Computed values

Crystal; Case; Theory; Remark; +2/+1 CTL referenced to the VBM of amorphous Si3N4 [eV]
N vacancy near the interface of SiO2 on Si3N4 (model 2); site in the amorphous Si3N4 film, 2.2 Å off interface 2, CN = 3 (Si); HISS; "one site in one model; a metastable level in HSE06; the glass itself may hold the carrier; not converged with the cell's size; the same calculation in HSE06 missed its lab check"; 0.75